First-principles data

[HISS] α-quartz SiO2, Zr_Si–Vac_Si center, N↑ − N↓ equivalent to 0 μB at q = 0 and 1 μB at q = -1 (remark: a lower electronic state was found; one vibration describes it poorly; such values missed their lab check): HR factor, q = 0, starting at the q = -1 geometry = 72, effective phonon energy ħΩ in charge state 0, along the 0/-1 configuration coordinate = 40 meV, HR factor, q = -1, starting at the q = 0 geometry = 200, effective phonon energy ħΩ in charge state -1, along the 0/-1 configuration coordinate = 26 meV
[HSE] β-Si3N4 (P63/m), C on Si's site next to C on Si's site, net spin 0 μB at charge -2 and 1 μB at charge -3, in a metastable form at charge -2 (remark: it has rearranged away from the named sites; one charge is never the lowest (negative U); one vibration describes it poorly; such values missed their lab check): HR factor, q = -2, starting at the q = -3 geometry = 21, effective phonon energy ħΩ in charge state -2, along the -2/-3 configuration coordinate = 63 meV, HR factor, q = -3, starting at the q = -2 geometry = 37, effective phonon energy ħΩ in charge state -3, along the -2/-3 configuration coordinate = 58 meV, full width at half maximum of the emission band at 0 K for hole capture at charge -3 = 0.43 eV
[DD-r2SCAN] Si2N2O (Cmc21, No. 36), P_Si defect, N↑ − N↓ equivalent to 1 μB at q = 0 and 0 μB at q = -1 (remark: one charge is never the lowest (negative U); it has rearranged away from the named sites; one vibration describes it poorly; such values missed their lab check): HR factor, q = 0, starting at the q = -1 geometry = 45, effective phonon energy ħΩ in charge state 0, along the 0/-1 configuration coordinate = 56 meV, HR factor, q = -1, starting at the q = 0 geometry = 62, effective phonon energy ħΩ in charge state -1, along the 0/-1 configuration coordinate = 42 meV, full width at half maximum of the emission band at 0 K for hole capture at charge -1 = 0.54 eV
[HISS] Si, N_i–O_i center, N↑ − N↓ equivalent to 0 μB at q = +1 and 1 μB at q = 0 (remark: one charge is never the lowest (negative U); one vibration describes it poorly; such values missed their lab check): HR factor, q = +1, starting at the q = 0 geometry = 17, effective phonon energy ħΩ in charge state +1, along the +1/0 configuration coordinate = 51 meV, effective phonon energy ħΩ in charge state 0, along the +1/0 configuration coordinate = 25 meV, full width at half maximum of the emission band at 0 K for hole capture at charge 0 = 0.16 eV
[DD-r2SCAN] baddeleyite (ZrO2), N_i defect, net magnetization 0 μB (q = +1), 1 μB (q = 0), metastable geometry for q = +1 (remark: a lower electronic state was found; one charge is never the lowest (negative U); one vibration describes it poorly; from an extrapolated curve; such values missed their lab check): HR factor, q = 0, starting at the q = +1 geometry = 120
[DD-r2SCAN] wurtzite ZnO (P63mc), In on Zn's site next to a vacancy of O, net spin 0 μB at charge +3 and 1 μB at charge +2, in a metastable form at charge +2 (remark: one charge is never the lowest (negative U); the pair isn't bound at some charges; one vibration describes it poorly; such values missed their lab check): HR factor, q = +3, starting at the q = +2 geometry = 71, effective phonon energy ħΩ in charge state +3, along the +3/+2 configuration coordinate = 19 meV, effective phonon energy ħΩ in charge state +2, along the +3/+2 configuration coordinate = 14 meV
[HSE] monoclinic HfO2, C_O–Sn_Hf center, O site with Hf coordination number 3 and average bond distance 2.08 Å, supercell moment 1 μB for charge +1, 2 μB for charge 0 (remark: one charge is never the lowest (negative U); the spin is unsure; one vibration describes it poorly; such values missed their lab check): HR factor, q = +1, starting at the q = 0 geometry = 29, effective phonon energy ħΩ in charge state +1, along the +1/0 configuration coordinate = 86 meV, effective phonon energy ħΩ in charge state 0, along the +1/0 configuration coordinate = 36 meV